Computed values

wurtzite gallium nitride, cobalt atom occupying a gallium lattice site (Co_Ga), charge +1, spin 5/2, about C3v symmetry, nucleus: N with 1 Co at 1.91 Å and 3 Ga at 1.98 to 1.99 Å, 1.91 Å from the atom with the most spin, mean of 3 alike by HSE06 => nitrogen-14 hyperfine interaction tensor eigenvalue closest to zero 4.94 MHz, principal component of A(¹⁴N) with the second-largest magnitude 5.17 MHz, largest-magnitude principal value of the ¹⁴N hyperfine tensor 11.1 MHz, part of the ¹⁴N hyperfine constant a_iso due to core-electron spin polarization -3.76 MHz
hexagonal boron nitride, defect pair of a carbon atom occupying a boron lattice site and a carbon atom occupying a boron lattice site (C_B–C_B), at the measured lattice, charge +1, spin 1/2, about C2v symmetry, nucleus: N with 1 C at 1.39 Å and 2 B at 1.46 to 1.47 Å, 1.39 Å from the atom with the most spin, mean of 2 alike by HSE06 => nitrogen-14 hyperfine interaction tensor eigenvalue closest to zero -4.19 MHz, principal component of A(¹⁴N) with the second-largest magnitude -4.48 MHz, largest-magnitude principal value of the ¹⁴N hyperfine tensor 5.74 MHz, part of the ¹⁴N hyperfine constant a_iso due to core-electron spin polarization -2.80 MHz
beta-silicon nitride, defect pair of a silicon antisite on the nitrogen site and a silicon antisite on the nitrogen site (Si_N–Si_N), charge +1, spin 1/2, on the N site with 3 Si at a mean 1.73 Å and the N site with 3 Si at a mean 1.73 Å, about C3 symmetry, nucleus: N with 3 Si at 1.71 to 1.73 Å, 5.42 Å from the atom with the most spin, mean of 3 alike by HSE06 (remark: this charge is never the stable one) => nitrogen-14 hyperfine interaction tensor eigenvalue closest to zero 0.40 MHz, principal component of A(¹⁴N) with the second-largest magnitude 0.41 MHz, largest-magnitude principal value of the ¹⁴N hyperfine tensor 0.85 MHz, part of the ¹⁴N hyperfine constant a_iso due to core-electron spin polarization -0.12 MHz
wurtzite aluminum nitride, osmium atom occupying an aluminum lattice site (Os_Al), charge -1, spin 1, about C3v symmetry, nucleus: N with 4 Al at 1.86 to 1.90 Å, 4.79 Å from the atom with the most spin, mean of 6 alike by HSE06 => nitrogen-14 hyperfine interaction tensor eigenvalue closest to zero 1.18 MHz, principal component of A(¹⁴N) with the second-largest magnitude 1.20 MHz, largest-magnitude principal value of the ¹⁴N hyperfine tensor 1.79 MHz, part of the ¹⁴N hyperfine constant a_iso due to core-electron spin polarization -0.12 MHz
MgO (magnesium oxide) (space group Fm-3m), defect pair of a nitrogen atom occupying an oxygen lattice site and a sodium atom occupying a magnesium lattice site (N_O–Na_Mg), charge -1, spin 1/2, about C4v symmetry, nucleus: N with 5 Mg at 2.10 to 2.12 Å and 1 Na at 2.21 Å, part of the defect and with the most spin by HSE06 => nitrogen-14 hyperfine interaction tensor eigenvalue closest to zero -22.9 MHz, principal component of A(¹⁴N) with the second-largest magnitude -22.9 MHz, largest-magnitude principal value of the ¹⁴N hyperfine tensor 89.3 MHz, part of the ¹⁴N hyperfine constant a_iso due to core-electron spin polarization -36.5 MHz
sinoite (disilicon dinitride oxide), defect pair of an aluminum atom occupying a silicon lattice site and a nitrogen antisite on the oxygen site (Al_Si–N_O), charge 0, spin 1, about C1 symmetry, nucleus: N with 2 Si at 1.69 Å and 1 Al at 1.79 Å, 2.89 Å from the atom with the most spin, mean of 2 alike by HSE06 => nitrogen-14 hyperfine interaction tensor eigenvalue closest to zero 1.84 MHz, principal component of A(¹⁴N) with the second-largest magnitude 1.95 MHz, largest-magnitude principal value of the ¹⁴N hyperfine tensor 6.40 MHz, part of the ¹⁴N hyperfine constant a_iso due to core-electron spin polarization -1.34 MHz
monoclinic hafnium oxide, defect pair of a nitrogen atom occupying an oxygen lattice site and an interstitial copper atom (N_O–Cu_i), charge -1, spin 1/2, on the O site with 4 Hf at a mean 2.20 Å, about C1 symmetry, nucleus: N with 1 Cu at 2.11 Å and 4 Hf at 2.14 to 2.22 Å, part of the defect, 2.11 Å from the atom with the most spin by HSE06 (remark: this charge is never the stable one) => nitrogen-14 hyperfine interaction tensor eigenvalue closest to zero 0.01 MHz, principal component of A(¹⁴N) with the second-largest magnitude -0.06 MHz, largest-magnitude principal value of the ¹⁴N hyperfine tensor 1.58 MHz, part of the ¹⁴N hyperfine constant a_iso due to core-electron spin polarization -0.28 MHz